Calculated properties

* hydroxylated wurtzite ZnO(0001), with 5.6 bridging OH per nm², C atom (in CH3In; bonded to 3 H and In) of the adsorbed product of the step O-H* + O-InMe2* → (O)2InMe* + CH4 (earlier: InMe3 binds at O-H and loses Me as CH4), coverage 0.92 per nm²: r2SCAN ΔSCF on r2SCAN+rVV10 geometries (remark: its lab check passed, but had no case like this; the slab has an unscreened polarization field; the slab's own field lowers the top's lines by roughly 0.2 eV against the substrate's; the product may have lower forms) core-level C 1s binding energy (from the vacuum level of the adsorbate-free surface, calibrated to one measured line) 287.68 eV